Simulation summary

otherwise clean 2×2 reconstruction of the InP(111)A face, reaction H2(g) + CH3* → H* + CH4(g) (exchange with a surface group; the molecule's H atom bonds to the surface group's C atom, and the rest of the molecule stays on the surface) at a surface In atom, a neighbouring P bears H, 1.80 nm² cell by HSE06-D3(BJ)//r2SCAN+rVV10 (remark: not checked against measurements) -> activation barrier relative to the adsorbed state 1.29 eV, transition state energy with respect to the isolated reactants 1.21 eV, reverse activation energy from the adsorbed products 1.84 eV, overall reaction barrier, maximum energy rise from any state to a subsequent state, including product desorption 1.29 eV
pristine Mo(110), band of the rock of CH2 bonded to two Mo and N (mixed with the twist of CH2 bonded to two Mo and N; one mode per cell) at the reacting site after the step NMe2* → MeN=CH2* + H* (earlier: NMe2 is adsorbed alone), 1.1 nm² cell by r2SCAN+rVV10 (remark: such values missed their lab check in r2SCAN+rVV10; the product may have lower forms) -> harmonic frequency 594 cm^-1, harmonic frequency of the deuterated isotopologue (D replacing H) 427 cm^-1
interstitial H near the interface of SiO2 on Si(111), 0.8 Å into the Si from interface 1, bonded to 2 Si at charge +1, bonded to 1 Si at charge -1 by HSE06 (remark: one site in one model; its depth differs with its charge; this method missed its lab check) -> E_t − E_v (+1/-1), Si 0.93 eV, E_C − E_t (+1/-1, Si) 0.20 eV, (+1/-1) charge transition level above the a-SiO2 VBM 4.43 eV, E_C − E_t (+1/-1, a-SiO2) 3.05 eV
monoclinic HfO2 [P21/c], C on O's site next to Zr on Hf's site, charge -1, spin 1/2, on the O site with 4 Hf at a mean 2.20 Å, about C1 symmetry, nucleus: Hf with 6 O at 2.04 to 2.27 Å and 1 C at 2.27 Å, 2.27 Å from the atom with the most spin by HSE06 (remark: this charge is never the stable one; the isotropic part lacks core polarization) -> A_iso(¹⁷⁷Hf) 124 MHz, ¹⁷⁷Hf anisotropic hyperfine parameter b (A∥ = a + 2b) 16.8 MHz
decomposition of Al(C2H5)2F* to Al(C2H5)F* + C2H5* on D0₂₃-structured (I4/mmm) ZrAl3(110) with Al termination by rev-vdW-DF2 (remark: this method missed its lab check) -> forward barrier E_a,fwd, referenced to the adsorbed reactant 0.00 eV, TS energy vs. gas-phase reactant -1.69 eV
α-cristobalite SiO2(101) slab bearing 4.9 single silanols (≡Si-OH) per square nanometer of surface, band of the Si-O stretch of OH bonded to Si (mixed with the bend of OH bonded to Si; motion of the slab's own bonds; the higher in wavenumber of 2 such; one mode per cell) at the reacting site before the step O-HfCl2(OH)* + H2O → O-HfCl(OH)2* + HCl (earlier: HfCl4 binds at O-H and loses Cl as HCl, then H2O replaces the grafted group's Cl with OH, releasing HCl), 1.6 nm² cell by r2SCAN+rVV10 -> mean bond length ⟨r⟩ of the stretching bonds 1.614 Å, Cartesian IFC between the bonded atoms in the bond direction 28.0 eV/Å², band composition (share of the assigned motion) 52 %
amorphous Ga2O3, Ga atom (with a share of the trapped electrons; neighbours O at 1.90, 1.92 and 1.93 Å; nearest metal Ga at 2.42 Å; 1.56 Å from the defect) at an O vacancy with one H 2.1 Å away (charge -1; as H on metal; the missing O was bonded to 3 Ga; the metals nearest to the vacant site are Ga at 1.4 Å, Ga at 1.6 Å, Ga at 2.2 Å, Ga at 3.2 Å and Ga at 3.6 Å) by HSE06 on r2SCAN geometries (remark: such values missed their lab check; a learned potential made the glass; metals trap two of the electrons) -> ⁷¹Ga C_Q 34.2 MHz, EFG tensor asymmetry 0.72
H2PO4⁻ attack on the Si-O bond of Si(OH)2-O in the Si(OH)2O(SiH2O)3 ring, a cluster model of SiO2, in water, 3 further explicit waters, etchant at 1 mol/L, associative path by r2SCAN-D4/SMD//B3LYP-D4 (remark: this method missed its lab check; in ωB97M-V/SMD it lies below a neighboring minimum, so is no barrier from that side) -> ΔG‡ for Si-O bond cleavage via TS3 measured from the separated reactants at 25 °C 64.9 kJ mol⁻¹